We ran PBEsol on rescaled r2SCAN geometries on P bound to the Si vacancy in IrSi (iridium monosilicide) [Pnma] (remark: not checked against measurements; the lowest interstitial has a host atom off its site, which may take a high barrier to reach; in the undisturbed crystal it would dissolve less, bind to vacancies more strongly and perhaps move faster) and found that its log10 of the vacancies per host atom needed to trap half of the P (100 °C) is -72.6, its log10 of the vacancies per host atom needed to trap half of the P (400 °C) is -40.2 and its log10 of the vacancies per host atom needed to trap half of the P (800 °C) is -25.1.